* alpha-Al2O3 (R-3c), Mg on Al's site next to a vacancy of Al, charge -1, spin 1/2, about C1 symmetry, nucleus: Al with 6 O at 1.82 to 1.99 Å, 1.92 Å from the atom with the most spin: PBEsol on HSE06 geometries (remark: the ground state is unsure; the isotropic part lacks core polarization) ²⁷Al Fermi contact coupling A_iso -17.6 MHz, ²⁷Al dipolar hyperfine coupling b (A∥ = a_iso + 2b) 0.71 MHz